[WC] ordered Sr0.5Ca0.5S2 (P4/nbm) (remark: doubtful: it includes the strain energy of another functional's geometry): ΔH_f = -1.5 eV/atom
[optB88-vdW] HfV6Sn6 (P6/mmm) (remark: doubtful: it includes the strain energy of another functional's geometry): ΔH_f = 0.0 eV/atom